First-principles data

Q: What does RPBE on rescaled r²SCAN geometries give for (100) cleavage through a layer of substitutional Hf on Cu sites in Cu [Fm-3m] (3.92 Hf per nm² or 1 per 4 primitive cells of the plane, neutral cell, cut between atomic planes 1.79 Å apart) (remark: not checked against measurements)?
A: The W_sep(with Hf) − W_sep(pure) per Hf atom for rigid cleavage is 0.47 eV, the rigid-block cohesive strength estimated at the separation of maximum traction in r2SCAN is 19.0 GPa and the relative change in peak traction compared with the pure crystal, estimated at the r2SCAN peak opening is 4.3 %.